Calculated properties

When a sulfur dopant on a nitrogen site (SN) in β-Si3N4 (#176) (site: N 2c (3-fold axis), charge state: +1, 1E20 defects/cc, w/o free-carrier scattering) is calculated with PBEsol (partly with r2SCAN force constants) + T-matrix and Boltzmann transport (remark: the same calculation in r2SCAN missed its lab check on dopants that give free carriers; the defect's scattering is probably a little low; this method makes the pure crystal's conductivity far too high), the mode-averaged phonon-defect scattering rate at 2 THz with only the interatomic force constants (IFCs) perturbed is 0.18 ns⁻¹, the mode-averaged phonon-defect scattering rate at 3 THz with only the interatomic force constants (IFCs) perturbed is 1.7 ns⁻¹, the mode-averaged phonon-defect scattering rate at 4 THz with only the interatomic force constants (IFCs) perturbed is 3.3 ns⁻¹, the mode-averaged phonon-defect scattering rate at 6 THz with only the interatomic force constants (IFCs) perturbed is 97 ns⁻¹, the mode-averaged phonon-defect scattering rate at 8 THz with only the interatomic force constants (IFCs) perturbed is 83 ns⁻¹ and the mode-averaged phonon-defect scattering rate at 12 THz with only the interatomic force constants (IFCs) perturbed is 77 ns⁻¹.
When a boron dopant on an indium site (BIn) in ZnInGaO4 (#160) (ordered structure, neutral defect, B relaxed off-site, resembling an interstitial–vacancy pair, defect concentration 1×10²⁰ cm⁻³) is calculated with r2SCAN + T-matrix and Boltzmann transport (remark: this method missed its lab check; the real, disordered material conducts heat much less well), the mode-averaged phonon-defect scattering rate at 0.5 THz with only the interatomic force constants (IFCs) perturbed is 0.11 ns⁻¹, the mode-averaged phonon-defect scattering rate at 1 THz with only the interatomic force constants (IFCs) perturbed is 1.7 ns⁻¹, the mode-averaged phonon-defect scattering rate at 1.5 THz with only the interatomic force constants (IFCs) perturbed is 9.5 ns⁻¹, the mode-averaged phonon-defect scattering rate at 2 THz with only the interatomic force constants (IFCs) perturbed is 31 ns⁻¹, the mode-averaged phonon-defect scattering rate at 3 THz with only the interatomic force constants (IFCs) perturbed is 100 ns⁻¹ and the mode-averaged phonon-defect scattering rate at 4 THz with only the interatomic force constants (IFCs) perturbed is 120 ns⁻¹.
When a nitrogen interstitial (N_i) in alpha-Al2O3 (charge -3, defect conc. 1E20 cm-3, w/o free-carrier scattering) is calculated with PBEsol (partly with r2SCAN force constants) + T-matrix and Boltzmann transport (remark: the same calculation in r2SCAN missed its lab check on dopants that give free carriers; the defect's scattering is probably a little low), the mode-averaged phonon-defect scattering rate at 2 THz with only the interatomic force constants (IFCs) perturbed is 0.88 ns⁻¹, the mode-averaged phonon-defect scattering rate at 3 THz with only the interatomic force constants (IFCs) perturbed is 5.5 ns⁻¹, the mode-averaged phonon-defect scattering rate at 4 THz with only the interatomic force constants (IFCs) perturbed is 32 ns⁻¹, the mode-averaged phonon-defect scattering rate at 6 THz with only the interatomic force constants (IFCs) perturbed is 260 ns⁻¹, the mode-averaged phonon-defect scattering rate at 8 THz with only the interatomic force constants (IFCs) perturbed is 230 ns⁻¹ and the mode-averaged phonon-defect scattering rate at 12 THz with only the interatomic force constants (IFCs) perturbed is 260 ns⁻¹.
We ran r2SCAN + T-matrix and Boltzmann transport on substitutional Mn on the C site in 3C-SiC (net charge +1, 2 unpaired e⁻, Mn relaxes off-site to a V-Mn_i-like complex, 1E20 defects/cc, no scattering by free electrons or holes) (remark: this method missed its lab check on dopants that give free carriers; the defect's scattering is probably a little low; leaves out scattering by the defect's spin or reorientation) and found that its mode-averaged phonon-defect scattering rate at 2 THz with only the interatomic force constants (IFCs) perturbed is 0.26 ns⁻¹, its mode-averaged phonon-defect scattering rate at 3 THz with only the interatomic force constants (IFCs) perturbed is 1.5 ns⁻¹, its mode-averaged phonon-defect scattering rate at 4 THz with only the interatomic force constants (IFCs) perturbed is 6.0 ns⁻¹, its mode-averaged phonon-defect scattering rate at 6 THz with only the interatomic force constants (IFCs) perturbed is 69 ns⁻¹, its mode-averaged phonon-defect scattering rate at 8 THz with only the interatomic force constants (IFCs) perturbed is 220 ns⁻¹ and its mode-averaged phonon-defect scattering rate at 12 THz with only the interatomic force constants (IFCs) perturbed is 140 ns⁻¹.
When a gold interstitial (Au_i) in diamond cubic Si (#227) (charge +1, defect conc. 1E20 cm-3, w/o free-carrier scattering) is calculated with r2SCAN + T-matrix and Boltzmann transport (remark: this method missed its lab check on dopants that give free carriers; rough, as an atom is too loosely held to be harmonic), the mode-averaged phonon-defect scattering rate at 1 THz with only the interatomic force constants (IFCs) perturbed is 0.056 ns⁻¹, the mode-averaged phonon-defect scattering rate at 1.5 THz with only the interatomic force constants (IFCs) perturbed is 0.31 ns⁻¹, the mode-averaged phonon-defect scattering rate at 2 THz with only the interatomic force constants (IFCs) perturbed is 1.2 ns⁻¹, the mode-averaged phonon-defect scattering rate at 3 THz with only the interatomic force constants (IFCs) perturbed is 18 ns⁻¹, the mode-averaged phonon-defect scattering rate at 4 THz with only the interatomic force constants (IFCs) perturbed is 120 ns⁻¹ and the mode-averaged phonon-defect scattering rate at 6 THz with only the interatomic force constants (IFCs) perturbed is 170 ns⁻¹.
When a phosphorus dopant on an oxygen site (PO) in alpha-Ga2O3 (charge -1, defect conc. 1E20 cm-3, w/o free-carrier scattering) is calculated with HSE06 (partly with r2SCAN force constants) + T-matrix and Boltzmann transport (remark: the same calculation in r2SCAN missed its lab check on dopants that give free carriers; the defect's scattering is probably a little low), the mode-averaged phonon-defect scattering rate at 1.5 THz with only the interatomic force constants (IFCs) perturbed is 8.4 ns⁻¹, the mode-averaged phonon-defect scattering rate at 2 THz with only the interatomic force constants (IFCs) perturbed is 56 ns⁻¹, the mode-averaged phonon-defect scattering rate at 3 THz with only the interatomic force constants (IFCs) perturbed is 190 ns⁻¹, the mode-averaged phonon-defect scattering rate at 4 THz with only the interatomic force constants (IFCs) perturbed is 130 ns⁻¹, the mode-averaged phonon-defect scattering rate at 6 THz with only the interatomic force constants (IFCs) perturbed is 130 ns⁻¹ and the mode-averaged phonon-defect scattering rate at 8 THz with only the interatomic force constants (IFCs) perturbed is 170 ns⁻¹.
We ran r2SCAN + T-matrix and Boltzmann transport on a nitrogen interstitial (N_i) in cubic BAs (charge +1, defect conc. 1E20 cm-3, w/o free-carrier scattering) (remark: this method missed its lab check on dopants that give free carriers; rough, as an atom is too loosely held to be harmonic) and found that its mode-averaged phonon-defect scattering rate at 1.5 THz with only the interatomic force constants (IFCs) perturbed is 0.69 ns⁻¹, its mode-averaged phonon-defect scattering rate at 2 THz with only the interatomic force constants (IFCs) perturbed is 2.7 ns⁻¹, its mode-averaged phonon-defect scattering rate at 3 THz with only the interatomic force constants (IFCs) perturbed is 32 ns⁻¹, its mode-averaged phonon-defect scattering rate at 4 THz with only the interatomic force constants (IFCs) perturbed is 120 ns⁻¹, its mode-averaged phonon-defect scattering rate at 6 THz with only the interatomic force constants (IFCs) perturbed is 50 ns⁻¹ and its mode-averaged phonon-defect scattering rate at 8 THz with only the interatomic force constants (IFCs) perturbed is 34 ns⁻¹.
When Y on Al's site in wurtzite AlN (P63mc) (neutral, 1e20 defects/cm³) is calculated with PBEsol (partly with r2SCAN force constants) + T-matrix and Boltzmann transport (remark: the same calculation in r2SCAN missed its lab check), the mode-averaged phonon-defect scattering rate at 2 THz with only the interatomic force constants (IFCs) perturbed is 0.87 ns⁻¹, the mode-averaged phonon-defect scattering rate at 3 THz with only the interatomic force constants (IFCs) perturbed is 5.9 ns⁻¹, the mode-averaged phonon-defect scattering rate at 4 THz with only the interatomic force constants (IFCs) perturbed is 33 ns⁻¹, the mode-averaged phonon-defect scattering rate at 6 THz with only the interatomic force constants (IFCs) perturbed is 160 ns⁻¹, the mode-averaged phonon-defect scattering rate at 8 THz with only the interatomic force constants (IFCs) perturbed is 76 ns⁻¹ and the mode-averaged phonon-defect scattering rate at 12 THz with only the interatomic force constants (IFCs) perturbed is 21 ns⁻¹.
When Ba on Ga's site in wurtzite GaN (P63mc) (charge -1, no free-carrier scattering, 1e20 defects/cm³) is calculated with PBEsol (partly with r2SCAN force constants) + T-matrix and Boltzmann transport (remark: the same calculation in r2SCAN missed its lab check on dopants that give free carriers; the defect's scattering is probably a little low; from a small supercell, whose images affect the defect strongly), the mode-averaged phonon-defect scattering rate at 1 THz with only the interatomic force constants (IFCs) perturbed is 0.39 ns⁻¹, the mode-averaged phonon-defect scattering rate at 1.5 THz with only the interatomic force constants (IFCs) perturbed is 2.5 ns⁻¹, the mode-averaged phonon-defect scattering rate at 2 THz with only the interatomic force constants (IFCs) perturbed is 15 ns⁻¹, the mode-averaged phonon-defect scattering rate at 3 THz with only the interatomic force constants (IFCs) perturbed is 180 ns⁻¹, the mode-averaged phonon-defect scattering rate at 4 THz with only the interatomic force constants (IFCs) perturbed is 79 ns⁻¹ and the mode-averaged phonon-defect scattering rate at 6 THz with only the interatomic force constants (IFCs) perturbed is 47 ns⁻¹.
When a gallium dopant on an indium site (GaIn) in cubic In2O3 (S6 site of the In sublattice, net charge +2, 1x10^20 defects per cm^3, ignoring scattering by free electrons and holes) is calculated with r2SCAN + T-matrix and Boltzmann transport (remark: this method missed its lab check on dopants that give free carriers; the defect's scattering is probably a little low; rough, as an atom is too loosely held to be harmonic), the mode-averaged phonon-defect scattering rate at 0.5 THz with only the interatomic force constants (IFCs) perturbed is 0.21 ns⁻¹, the mode-averaged phonon-defect scattering rate at 1 THz with only the interatomic force constants (IFCs) perturbed is 4.0 ns⁻¹, the mode-averaged phonon-defect scattering rate at 1.5 THz with only the interatomic force constants (IFCs) perturbed is 32 ns⁻¹, the mode-averaged phonon-defect scattering rate at 2 THz with only the interatomic force constants (IFCs) perturbed is 100 ns⁻¹, the mode-averaged phonon-defect scattering rate at 3 THz with only the interatomic force constants (IFCs) perturbed is 140 ns⁻¹ and the mode-averaged phonon-defect scattering rate at 4 THz with only the interatomic force constants (IFCs) perturbed is 110 ns⁻¹.
We ran r2SCAN + T-matrix and Boltzmann transport on a substitutional selenium dopant (SeGe) in diamond-cubic Ge (#227) (N_defect = 1E+20 cm-3, zero defect charge) (remark: this method missed its lab check; rough, as its electronic state depends on the k-points; sensitive to a small gap between the defect's levels) and found that its mode-averaged phonon-defect scattering rate at 0.5 THz with only the interatomic force constants (IFCs) perturbed is 0.11 ns⁻¹, its mode-averaged phonon-defect scattering rate at 1 THz with only the interatomic force constants (IFCs) perturbed is 2.1 ns⁻¹, its mode-averaged phonon-defect scattering rate at 1.5 THz with only the interatomic force constants (IFCs) perturbed is 19 ns⁻¹, its mode-averaged phonon-defect scattering rate at 2 THz with only the interatomic force constants (IFCs) perturbed is 67 ns⁻¹, its mode-averaged phonon-defect scattering rate at 3 THz with only the interatomic force constants (IFCs) perturbed is 34 ns⁻¹ and its mode-averaged phonon-defect scattering rate at 4 THz with only the interatomic force constants (IFCs) perturbed is 23 ns⁻¹.
We ran HSE06 (partly with r2SCAN force constants) + T-matrix and Boltzmann transport on a substitutional calcium dopant (CaC) in diamond (C) (net charge -1, 1 unpaired e⁻, 1E20 defects/cc, free-carrier scattering omitted) (remark: the same calculation in r2SCAN missed its lab check on dopants that give free carriers; leaves out scattering by the defect's spin or reorientation; from a small supercell, whose images affect the defect strongly) and found that its mode-averaged phonon-defect scattering rate at 4 THz with only the interatomic force constants (IFCs) perturbed is 2.2 ns⁻¹, its mode-averaged phonon-defect scattering rate at 6 THz with only the interatomic force constants (IFCs) perturbed is 290 ns⁻¹, its mode-averaged phonon-defect scattering rate at 8 THz with only the interatomic force constants (IFCs) perturbed is 120 ns⁻¹, its mode-averaged phonon-defect scattering rate at 12 THz with only the interatomic force constants (IFCs) perturbed is 190 ns⁻¹, its mode-averaged phonon-defect scattering rate at 16 THz with only the interatomic force constants (IFCs) perturbed is 160 ns⁻¹ and its mode-averaged phonon-defect scattering rate at 24 THz with only the interatomic force constants (IFCs) perturbed is 130 ns⁻¹.
We ran HSE06 (partly with r2SCAN force constants) + T-matrix and Boltzmann transport on a zinc dopant on a gallium site (ZnGa) in ZB GaAs (charge -1, defect conc. 1E20 cm-3, w/o free-carrier scattering) (remark: the same calculation in r2SCAN missed its lab check on dopants that give free carriers; the defect's scattering is probably a little low; the change in the bonds probably reaches beyond the atoms calculated) and found that its mode-averaged phonon-defect scattering rate at 0.5 THz with only the interatomic force constants (IFCs) perturbed is 0.0037 ns⁻¹, its mode-averaged phonon-defect scattering rate at 1 THz with only the interatomic force constants (IFCs) perturbed is 0.070 ns⁻¹, its mode-averaged phonon-defect scattering rate at 1.5 THz with only the interatomic force constants (IFCs) perturbed is 0.66 ns⁻¹, its mode-averaged phonon-defect scattering rate at 2 THz with only the interatomic force constants (IFCs) perturbed is 8.2 ns⁻¹, its mode-averaged phonon-defect scattering rate at 3 THz with only the interatomic force constants (IFCs) perturbed is 14 ns⁻¹ and its mode-averaged phonon-defect scattering rate at 4 THz with only the interatomic force constants (IFCs) perturbed is 0.78 ns⁻¹.
When Be on Al's site in zinc-blende AlP (F-43m) (charge -1, no free-carrier scattering, 1e20 defects/cm³) is calculated with PBEsol (partly with r2SCAN force constants) + T-matrix and Boltzmann transport (remark: the same calculation in r2SCAN missed its lab check on dopants that give free carriers; the defect's scattering is probably a little low), the mode-averaged phonon-defect scattering rate at 1 THz with only the interatomic force constants (IFCs) perturbed is 0.0057 ns⁻¹, the mode-averaged phonon-defect scattering rate at 1.5 THz with only the interatomic force constants (IFCs) perturbed is 0.044 ns⁻¹, the mode-averaged phonon-defect scattering rate at 2 THz with only the interatomic force constants (IFCs) perturbed is 0.20 ns⁻¹, the mode-averaged phonon-defect scattering rate at 3 THz with only the interatomic force constants (IFCs) perturbed is 2.3 ns⁻¹, the mode-averaged phonon-defect scattering rate at 4 THz with only the interatomic force constants (IFCs) perturbed is 14 ns⁻¹ and the mode-averaged phonon-defect scattering rate at 6 THz with only the interatomic force constants (IFCs) perturbed is 5.9 ns⁻¹.
When a silicon dopant on a gallium site (SiGa) in zinc blende GaP (charge +1, defect conc. 1E20 cm-3, w/o free-carrier scattering) is calculated with HSE06 (partly with r2SCAN force constants) + T-matrix and Boltzmann transport (remark: the same calculation in r2SCAN missed its lab check on dopants that give free carriers; the defect's scattering is probably a little low), the mode-averaged phonon-defect scattering rate at 0.5 THz with only the interatomic force constants (IFCs) perturbed is 0.00076 ns⁻¹, the mode-averaged phonon-defect scattering rate at 1 THz with only the interatomic force constants (IFCs) perturbed is 0.013 ns⁻¹, the mode-averaged phonon-defect scattering rate at 1.5 THz with only the interatomic force constants (IFCs) perturbed is 0.083 ns⁻¹, the mode-averaged phonon-defect scattering rate at 2 THz with only the interatomic force constants (IFCs) perturbed is 0.51 ns⁻¹ and the mode-averaged phonon-defect scattering rate at 3 THz with only the interatomic force constants (IFCs) perturbed is 10 ns⁻¹.
We ran HSE06 (partly with r2SCAN force constants) + T-matrix and Boltzmann transport on Al on Zr's site in monoclinic ZrO2 (P21/c) (charge -1, no free-carrier scattering, 1e20 defects/cm³) (remark: the same calculation in r2SCAN missed its lab check on dopants that give free carriers; the defect's scattering is probably a little low; the host's anharmonic force constants fit less well than usual) and found that its mode-averaged phonon-defect scattering rate at 1.5 THz with only the interatomic force constants (IFCs) perturbed is 2.4 ns⁻¹, its mode-averaged phonon-defect scattering rate at 2 THz with only the interatomic force constants (IFCs) perturbed is 11 ns⁻¹, its mode-averaged phonon-defect scattering rate at 3 THz with only the interatomic force constants (IFCs) perturbed is 150 ns⁻¹, its mode-averaged phonon-defect scattering rate at 4 THz with only the interatomic force constants (IFCs) perturbed is 110 ns⁻¹, its mode-averaged phonon-defect scattering rate at 6 THz with only the interatomic force constants (IFCs) perturbed is 97 ns⁻¹ and its mode-averaged phonon-defect scattering rate at 8 THz with only the interatomic force constants (IFCs) perturbed is 130 ns⁻¹.